First-principles data

We ran r2SCAN on H interstitial near the nitrided SiO₂/4H-SiC interface on the polar faces (3.5 Å inside amorphous SiO₂ from interface 1 between nitrided SiO₂ and the (0001) Si face of 4H-SiC, coordinated by 1 O (q = +1) or 1 Si (q = -1)) (remark: one site in one model; its depth differs with its charge; the same calculation in HSE06 missed its lab check) and found that its Fermi level above the 4H-SiC VBM at which charge states +1 and -1 have equal formation energy is 1.83 eV.